Ta3AlC in Cmcm, (011) surface | r²SCAN | work function: 4.17 eV
MnCoSi<sub>2</sub> (2 0 1) in P2<sub>1</sub> | r²SCAN | work function: 4.42 eV
La<sub>3</sub>Co<sub>2</sub>Ga<sub>3</sub> (0 0 1) in C2/m, NSP calculation | r²SCAN | work function: 3.00 eV
La<sub>4</sub>IrO<sub>7</sub> (2 0 -1) in C2/m | r²SCAN | work function: 3.45 eV
Sc<sub>3</sub>SiN<sub>2</sub> (21-30) in P6<sub>3</sub>/mmc | r²SCAN | work function: 2.39 eV
YCo3 in Cmcm, (110) surface | r²SCAN | work function: 3.18 eV
Ti<sub>5</sub>Te<sub>8</sub> (0 1 0) in C2/m | r²SCAN | work function: 4.60 eV
Y<sub>12</sub>MgCo<sub>5</sub> (0 1 1) in Immm | r²SCAN | work function: 3.21 eV
Sc5Ru4Pb in P4/mmm, (001) surface | r²SCAN | work function: 4.00 eV
Ta3Al2Si4 in Fddd, (110) surface | r²SCAN | work function: 4.22 eV
Nb<sub>5</sub>Si<sub>3</sub> (10-12) in P6<sub>3</sub>/mcm | r²SCAN | work function: 4.26 eV
A15 Ta<sub>3</sub>Sn (2 2 1) | r²SCAN | work function: 4.05 eV
Ta4NiGa in P4/mcc, (211) surface, no spin | r²SCAN | work function: 4.47 eV
Hf<sub>2</sub>Bi (0 0 1) in I4/mmm | r2SCAN+D4 | work function: 3.41 eV
Mo<sub>4</sub>N<sub>3</sub> (10-11) in P6<sub>3</sub>/mmc | r²SCAN | work function: 4.75 eV
CaNi<sub>2</sub>As<sub>2</sub> (1 0 2) in I4/mmm, NSP calculation | r²SCAN | work function: 4.27 eV
Cu2ZnSe2S in Cmc21, (310) surface | r²SCAN | work function: 5.82 eV
V<sub>8</sub>Co (2 1 1) in I4/mmm | r²SCAN | work function: 4.07 eV
ZrGe (1 1 0) in Pnma | r²SCAN | work function: 3.65 eV
RhAu8 in I4/mmm, (301) surface | r²SCAN | work function: 5.26 eV
TaGe (1 0 0) in P2<sub>1</sub>3 | r²SCAN | work function: 4.22 eV
MnFe4 in Fmmm, (110) surface | r²SCAN | work function: 4.02 eV
CuRuO<sub>4</sub> (1 3 1) in Cmmm | r²SCAN | work function: 6.32 eV
Ti2CoNi in Fm-3m, (110) surface | r²SCAN | work function: 4.13 eV